DFT results

Q: What does LDA (VWN) give for Ga3Co4W (P4/mmm, tetragonal)?
A: The computed band gap is 0.0 eV.